Calculated properties

* BaMo4O8(PO4)2 in I-42m, tetragonal, Ta substitutional on Mo: r2SCAN with HSE06 band edges E_ZPL (hole capture, initial charge -1) 2.60 eV, E_rel (h⁺ capture at q = -1) 1.14 eV, mean phonon energy ħω for hole capture at q = -1 64 meV, lower limit of the Huang-Rhys parameter for hole capture at q = -1 18.0, classical barrier for nonradiative hole capture in charge state -1 0.47 eV, luminescence band maximum for radiative capture of a hole by the defect with charge -1 1.46 eV
* Dy2ZnS4 in Pnma, Ni on Zn's site: r2SCAN with HSE06 band edges E_ZPL (hole capture, initial charge -1) 2.05 eV, E_rel (h⁺ capture at q = -1) 0.53 eV, mean phonon energy ħω for hole capture at q = -1 25 meV, lower limit of the Huang-Rhys parameter for hole capture at q = -1 21.7, classical barrier for nonradiative hole capture in charge state -1 1.08 eV, luminescence band maximum for radiative capture of a hole by the defect with charge -1 1.52 eV